1. CsTi3O6 (#71): r2SCAN+rVV10 crystal density 4.26 g/cm³, E_compound − E_competing phases 3 meV atom⁻¹, cohesive energy (E_coh) 6.44 eV atom⁻¹
2. La3GeTe2 (#164): rev-vdW-DF2 crystal density 6.32 g/cm³, E_compound − E_competing phases 35 meV atom⁻¹, DOS at EF 0.33 per eV per atom
3. NaB3O5 (Pna21): r2SCAN+rVV10 crystal density 2.61 g/cm³, E_compound − E_competing phases -1 meV atom⁻¹, cohesive energy (E_coh) 6.39 eV atom⁻¹ [experimental value: (Na2O)0.25(B2O3)0.75 (alloy, amorphous): density 2.266 g/cm³ (annealed glass, batch composition, Archimedes in kerosene)]
4. RbNaTaNCl4 (#40): r2SCAN+rVV10 crystal density 3.77 g/cm³, E_compound − E_competing phases 227 meV atom⁻¹, cohesive energy (E_coh) 4.19 eV atom⁻¹
5. Cu3PS4 (#121): r2SCAN crystal density 4.23 g/cm³, E_compound − E_competing phases 6 meV atom⁻¹, cohesive energy (E_coh) 3.73 eV atom⁻¹
6. Co4Ni15Zn (#123): r2SCAN crystal density 9.17 g/cm³, E_compound − E_competing phases 19 meV atom⁻¹, cohesive energy (E_coh) 4.53 eV atom⁻¹, DOS at EF 0.91 per eV per atom
7. La2ThTa2N6 (I4/mmm): r2SCAN crystal density 9.64 g/cm³, E_compound − E_competing phases -15 meV atom⁻¹, cohesive energy (E_coh) 6.96 eV atom⁻¹, DOS at EF 0.32 per eV per atom
8. MAB phase Mn2AlB2 (#65): r2SCAN crystal density 5.49 g/cm³, cohesive energy (E_coh) 4.88 eV atom⁻¹, DOS at EF 0.36 per eV per atom
9. CaNiVO5 (C2/c): r2SCAN+U crystal density 4.02 g/cm³, E_compound − E_competing phases 67 meV atom⁻¹, DOS at EF 0.07 per eV per atom
10. Cd4PoSe3 (I-42m): r2SCAN crystal density 6.01 g/cm³, E_compound − E_competing phases 18 meV atom⁻¹, cohesive energy (E_coh) 2.40 eV atom⁻¹
11. Cu2Cd2O5 (#84): r2SCAN crystal density 6.81 g/cm³, E_compound − E_competing phases 139 meV atom⁻¹, cohesive energy (E_coh) 3.50 eV atom⁻¹, DOS at EF 0.28 per eV per atom
12. Sr2MgCdAs2Se (#10): r2SCAN crystal density 4.76 g/cm³, E_compound − E_competing phases -3 meV atom⁻¹, cohesive energy (E_coh) 3.47 eV atom⁻¹
13. Ra4CuAsS3 (#164): r2SCAN crystal density 6.37 g/cm³, E_compound − E_competing phases 16 meV atom⁻¹, cohesive energy (E_coh) 4.14 eV atom⁻¹
14. TiTa2C3 (#71): r2SCAN crystal density 11.42 g/cm³, E_compound − E_competing phases -3 meV atom⁻¹, cohesive energy (E_coh) 8.09 eV atom⁻¹, DOS at EF 0.29 per eV per atom
15. Nb2W2O11 (#12): r2SCAN+rVV10 crystal density 6.23 g/cm³, E_compound − E_competing phases 63 meV atom⁻¹, cohesive energy (E_coh) 6.66 eV atom⁻¹
16. Zn4AsS2Br (#82): r2SCAN crystal density 4.55 g/cm³, E_compound − E_competing phases 21 meV atom⁻¹, cohesive energy (E_coh) 2.72 eV atom⁻¹
17. Mn3Pd6Bi (#11): r2SCAN crystal density 10.57 g/cm³, cohesive energy (E_coh) 4.06 eV atom⁻¹, DOS at EF 0.311 per eV per atom
18. Bi2O3 (#62): r2SCAN+rVV10 crystal density 9.38 g/cm³, E_compound − E_competing phases 77 meV atom⁻¹, cohesive energy (E_coh) 3.96 eV atom⁻¹ [experimental value: Bi2O3 (P21/c): cohesive energy 1735.6 kJ/mol (298.15 K, enthalpy of atomisation at 298 K); Bi2O3 (α, P21/c): density 9.39 g/cm³]
19. Sc3ZrN3 (#217): r2SCAN crystal density 4.77 g/cm³, E_compound − E_competing phases 50 meV atom⁻¹, cohesive energy (E_coh) 6.41 eV atom⁻¹, DOS at EF 0.35 per eV per atom
20. Mg3Ga6As8 (#111): r2SCAN crystal density 4.62 g/cm³, E_compound − E_competing phases 111 meV atom⁻¹, cohesive energy (E_coh) 3.10 eV atom⁻¹
21. MgSi16As20 (#12): r2SCAN+rVV10 crystal density 3.93 g/cm³, E_compound − E_competing phases 39 meV atom⁻¹, cohesive energy (E_coh) 3.89 eV atom⁻¹
22. LiBaAl3N4 (#84): r2SCAN crystal density 4.30 g/cm³, cohesive energy (E_coh) 5.01 eV atom⁻¹
23. Pt3Ge2 (#62): r2SCAN crystal density 15.06 g/cm³, E_compound − E_competing phases 5 meV atom⁻¹, cohesive energy (E_coh) 5.40 eV atom⁻¹, DOS at EF 0.30 per eV per atom
24. B4AsP3 (#31): r2SCAN crystal density 3.61 g/cm³, E_compound − E_competing phases 23 meV atom⁻¹, cohesive energy (E_coh) 5.10 eV atom⁻¹
25. rock-salt ScSb (Fm-3m): r2SCAN crystal density 5.44 g/cm³, cohesive energy (E_coh) 4.41 eV atom⁻¹, DOS at EF 0.144 per eV per atom [experimental value: cohesive energy 4.01 eV per atom (heats of formation)]
26. HfAs2O5 (Pbcn): r2SCAN crystal density 5.95 g/cm³, E_compound − E_competing phases 67 meV atom⁻¹, cohesive energy (E_coh) 5.44 eV atom⁻¹
27. Ti8Ge15RuO48 (#1): HSE06 crystal density 4.18 g/cm³
28. La12Cu11Sb16 (P-4): r2SCAN crystal density 7.42 g/cm³, E_compound − E_competing phases 5 meV atom⁻¹, cohesive energy (E_coh) 4.32 eV atom⁻¹, DOS at EF 0.20 per eV per atom
29. CsK2Ba6Pt5Zn4GaC12 (#187): r2SCAN+rVV10 crystal density 5.94 g/cm³, E_compound − E_competing phases 30 meV atom⁻¹, cohesive energy (E_coh) 5.19 eV atom⁻¹, DOS at EF 0.42 per eV per atom
30. ZrPd3 (#139): r2SCAN crystal density 10.58 g/cm³, E_compound − E_competing phases 56 meV atom⁻¹, cohesive energy (E_coh) 5.29 eV atom⁻¹, DOS at EF 0.33 per eV per atom
31. La5Nd2O10 (#194): r2SCAN crystal density 6.80 g/cm³
32. Tm3Al5O12 (#6): r2SCAN crystal density 7.16 g/cm³, E_compound − E_competing phases 97 meV atom⁻¹ [experimental value: Tm3Al5O12 (garnet, Ia-3d): density 6.48 g/cm³]